Calculated properties

| Formula | Space group | System | Method | Remark | Result | experiment |
|---|---|---|---|---|---|---|
| Mg3CdTe4 | P-43m, no. 215 | Si in an interstitial position, an ordered alloy | r2SCAN+rVV10 with HSE06 band edges | a lower state may be missing; spin-orbit coupling matters here, and is left out; a charge may not be stable; the host's gap may be too narrow | (−1/−2) charge transition level above the VBM 2.73 eV; (−1/−2) charge transition level below the CBM 0.02 eV | - |
| Al7BN8 | Cm, no. 8 | Pt substitutional on Al, an ordered alloy, on the 4b site with 4 N neighbours at a mean 1.90 Å | r2SCAN with HSE06 band edges | spin-orbit coupling matters here, and is left out; less sure for a partly filled d or f shell; an unsure finite-size correction; the host's gap may be too narrow | (−2/−3) charge transition level above the VBM 3.56 eV; (−2/−3) charge transition level below the CBM 1.53 eV | - |
| w-AlN | - | pair made of a Zr substitutional on Al and a Zn substitutional on Al, in its lowest form at each charge | r²SCAN | not checked against measurements | (+1/0) charge transition level above the VBM 0.08 eV; shift per unit pressure of the (+1/0) defect level measured from the valence band edge, ET − EV 0 meV/GPa; pressure derivative of the (+1/0) level depth below the conduction-band minimum 42 meV/GPa | - |
| zinc-blende GaSb | F-43m | Cd on Ga's site | r2SCAN+rVV10 with HSE06 band edges + a hydrogenic model with r2SCAN's band mass | an unsure finite-size correction; spin-orbit coupling matters here, and is left out; this method missed its lab check | acceptor ionization energy (0/−1) 0.02 eV; (0/−1) charge transition level below the CBM 0.86 eV | - |
| InAl3P4 | P-43m, no. 215 | Ti in an interstitial position, an ordered alloy | HSE06 | a lower state may be missing; less sure for a partly filled d or f shell; the host's gap may be too narrow; this method missed its lab check | (+3/+2) charge transition level above the VBM 0.41 eV; (+3/+2) charge transition level below the CBM 1.99 eV; (+2/+1) charge transition level above the VBM 0.97 eV; (+2/+1) charge transition level below the CBM 1.44 eV | - |
| wurtzite BeO | P6_3mc, no. 186 | Cr in an interstitial position | r2SCAN with HSE06 band edges | a lower state may be missing; less sure for a partly filled d or f shell; an unsure finite-size correction; a charge may not be stable; the host's gap may be too narrow | (−2/−3) charge transition level above the VBM 9.12 eV; (−2/−3) charge transition level below the CBM 0.44 eV; (−3/−4) charge transition level above the VBM 9.25 eV; (−3/−4) charge transition level below the CBM 0.32 eV | - |
| Ni interstitial in a-GeO2 | - | mean over cells' lowest sites | DD-PBE0 on r2SCAN geometries | not checked against measurements; a learned potential made the glass | (+2/0) charge transition level above the VBM 4.73 eV | - |
| beta-Si3N4 | - | pair made of a Mg substitutional on Si and a Mg substitutional on Si, in its lowest form at each charge | DD-r2SCAN | the pair may not be bound; not checked against measurements | (−2/−3) charge transition level above the VBM 2.62 eV; shift per unit pressure of the (-2/-3) defect level measured from the valence band edge, ET − EV 29 meV/GPa; pressure derivative of the (-2/-3) level depth below the conduction-band minimum -15 meV/GPa | - |
| α-quartz SiO2 | P3221 | B on Si's site next to P on Si's site, net spin 0 μB at charge 0 and 1 μB at charge -1, in a metastable form at charge 0 | HSE06 | one charge is never the lowest (negative U) | acceptor ionization energy (0/−1) 7.50 eV; (0/−1) charge transition level below the CBM 0.32 eV | - |
| ZnTe | F-43m | Ti on Zn's site, in its lowest form at each charge | r²SCAN | not checked against measurements | (+1/0) charge transition level above the VBM 0.53 eV; shift per unit pressure of the (+1/0) defect level measured from the valence band edge, ET − EV -14 meV/GPa; pressure derivative of the (+1/0) level depth below the conduction-band minimum 115 meV/GPa | - |
| rhombohedral BaTiO3 | - | Pt substitutional on Ti | DD-RSH-CAM | spin-orbit coupling matters here, and is left out; less sure for a partly filled d or f shell; the carriers may be the host's own; a charge may not be stable | (+4/+2) charge transition level above the VBM 1.05 eV; (+4/+2) charge transition level below the CBM 4.14 eV | - |
| α-quartz GeO2 | P3_121, no. 152 | Au in an interstitial position | r2SCAN with HSE06 band edges | a lower state may be missing; spin-orbit coupling matters here, and is left out; less sure for a partly filled d or f shell; the host's gap may be too narrow | (+1/−1) charge transition level above the VBM 4.39 eV; (+1/−1) charge transition level below the CBM 1.10 eV | - |
| 4H-SiC | P63mc | C on Si's site next to a vacancy of Si, on the hexagonal site of Si and the quasi-cubic site of Si, net spin 0 μB at charge 0 and 1 μB at charge -1, in a metastable form at charge -1 | r²SCAN | the spin is unsure; may be a broken-symmetry spin state; this method missed its lab check | acceptor ionization energy (0/−1) 1.17 eV; (0/−1) charge transition level below the CBM 1.44 eV | - |
| monoclinic As2Se3 | P21/c | interstitial Ar | DD-RSH-CAM | the carriers may be the host's own; a lower state may be missing; this method missed its lab check | (0/−2) charge transition level above the VBM 1.78 eV; (0/−2) charge transition level below the CBM 0.38 eV | - |
| rutile TiO2 | - | Ti vacancy, net spin 0 μB at charge -2 and 1 μB at charge -3, in a metastable form at charge -3 | HSE06 | one charge is never the lowest (negative U); an unsure charge correction; depends on the cell's size | (−2/−3) charge transition level above the VBM 3.09 eV; (−2/−3) charge transition level below the CBM 0.33 eV | - |
| zinc-blende InP | F-43m, no. 216 | Cr substitutional on In, net spin 2 μB at charge +1 and 3 μB at charge 0 | HSE06 | may be a broken-symmetry spin state | (+1/0) charge transition level above the VBM 0.20 eV; donor ionization energy (+1/0) 1.14 eV | InP (F-43m): defect level above the valence band 0.61 eV (for Cr, donor, Cr4+/Cr3+, DLTS and DLOS) |
| wurtzite InN | - | Si substitutional on N | HSE06 + a hydrogenic model with r2SCAN's band mass | an unsure finite-size correction; this method missed its lab check | (+3/+2) charge transition level above the VBM 0.63 eV; (+3/+2) charge transition level below the CBM 0.05 eV; (+2/+1) charge transition level above the VBM 0.66 eV; (+2/+1) charge transition level below the CBM 0.02 eV; (+1/0) charge transition level above the VBM 0.68 eV; donor ionization energy (+1/0) 0.00 eV | - |
| diamond cubic Si | Fd-3m | Bi on Si's site next to interstitial Si, net spin 0 μB at charge +3 and 1 μB at charge +2 | HSE06 | one charge is never the lowest (negative U); the pair isn't bound at some charges | (+3/+2) charge transition level above the VBM 0.33 eV; (+3/+2) charge transition level below the CBM 0.81 eV | - |
| zinc-blende SiGe | - | pair made of a Si vacancy and a P substitutional on Ge, an ordered alloy, net spin 0 μB at charge +1 and 1 μB at charge 0 | r²SCAN | one charge would lose its carrier to a band; this method missed its lab check | (+1/0) charge transition level above the VBM -0.02 eV; donor ionization energy (+1/0) 0.79 eV | - |
| Zn2SnO4 | P4122 | interstitial As | DD-RSH-CAM + a hydrogenic model with r2SCAN's band mass | a lower state may be missing; the host's gap may be too wide; this method missed its lab check | (+1/0) charge transition level above the VBM 4.75 eV; donor ionization energy (+1/0) 0.03 eV | - |
| bixbyite In2O3 | Ia-3 | Ag on In's site, on the In site with 6 O neighbours at a mean 2.18 Å, net spin 0 μB at charge +2 and 1 μB at charge +1 | HISS | the host itself traps this carrier about as well; this method missed its lab check | (+2/+1) charge transition level above the VBM 0.72 eV; (+2/+1) charge transition level below the CBM 2.83 eV | - |
| substitutional point defect Mo_N in an unsupported h-BN monolayer | - | - | r2SCAN+rVV10+SOC | such values missed their lab check | (+1/0) charge transition level above the VBM 0.35 eV; vacuum-aligned ε(+1/0) -5.69 eV; acceptor ionization energy (0/−1) 3.86 eV; vacuum-aligned ε(0/-1) -2.18 eV | - |
| monoclinic HfO2 | P21/c | Ti on Hf's site next to interstitial Li, in its lowest form at each charge | DD-r2SCAN | not checked against measurements | acceptor ionization energy (0/−1) 5.31 eV; shift per unit pressure of the (0/-1) defect level measured from the valence band edge, ET − EV 31 meV/GPa; pressure derivative of the (0/-1) level depth below the conduction-band minimum -23 meV/GPa | - |
| MgZn3Se4 | P-43m | Sc on Mg's site, an ordered alloy | HSE06 + a hydrogenic model with r2SCAN's band mass | less sure for a partly filled d or f shell; the host's gap may be too narrow; this method missed its lab check | (+1/0) charge transition level above the VBM 2.61 eV; donor ionization energy (+1/0) 0.03 eV | - |
| alpha-Al2O3 | R-3c, no. 167 | pair made of a Mg substitutional on Al and a Ca substitutional on Al, in its lowest form at each charge | r²SCAN | the pair may not be bound; not checked against measurements | (−1/−2) charge transition level above the VBM 1.17 eV; shift per unit pressure of the (-1/-2) defect level measured from the valence band edge, ET − EV 7 meV/GPa; pressure derivative of the (-1/-2) level depth below the conduction-band minimum 43 meV/GPa | - |
| cubic Y2O3 | - | pair made of a Ge substitutional on Y and a Ge substitutional on Y, in its lowest form at each charge | r²SCAN | its two charges lie on unlike sites or axes; not checked against measurements | (+2/0) charge transition level above the VBM 2.58 eV; shift per unit pressure of the (+2/0) defect level measured from the valence band edge, ET − EV 45 meV/GPa; pressure derivative of the (+2/0) level depth below the conduction-band minimum -18 meV/GPa | - |
| Al2SbAs | P-4m2 | interstitial C, an ordered alloy | G₀W₀@r2SCAN + r2SCAN+rVV10 relaxation energies | a lower state may be missing; spin-orbit coupling matters here, and is left out; not converged with the cell's size; not checked against measurements | (+1/0) charge transition level above the VBM 0.32 eV; acceptor ionization energy (0/−1) 1.17 eV | - |
| HfZrO4 | Pc, no. 7 | pair made of a La substitutional on Hf and a C substitutional on O, an ordered alloy, in its lowest form at each charge | DD-r2SCAN | the pair may not be bound; its two charges lie on unlike sites or axes; not checked against measurements | (−1/−3) charge transition level above the VBM 4.15 eV; shift per unit pressure of the (-1/-3) defect level measured from the valence band edge, ET − EV 25 meV/GPa; pressure derivative of the (-1/-3) level depth below the conduction-band minimum -11 meV/GPa | - |
| InAlP2 | P-4m2 | Ir on Al's site | G₀W₀@r2SCAN + r2SCAN relaxation energies | spin-orbit coupling matters here, and is left out; less sure for a partly filled d or f shell; a lower state may be missing; not converged with the cell's size; not checked against measurements | (+1/0) charge transition level above the VBM 0.80 eV; acceptor ionization energy (0/−1) 1.38 eV | - |
| 2% biaxially compression-strained free-standing 2H-WSe2 monolayer carrying a single Ti adatom | - | - | r2SCAN+rVV10 | such values missed their lab check | (+2/+1) charge transition level above the VBM -0.28 eV; (+2/+1) charge transition level below the CBM 2.05 eV; vacuum-aligned ε(+2/+1) -5.55 eV | - |
| extra Sn atom in amorphous SiO2 with one OH group per six Si | - | mean over cells' lowest sites | PBEsol on r2SCAN geometries | not checked against measurements; the glass is a bond-switching model | (+2/0) charge transition level above the VBM 2.45 eV | - |
| Al interstitial in a-GeSe2 | - | mean over cells' lowest sites | r²SCAN | not checked against measurements; a learned potential made the glass; the guest binds to a flaw of the glass in some cells; a charge between them is left out, as it didn't stay on the guest; inside a band | (+3/+1) charge transition level above the VBM -0.47 eV | - |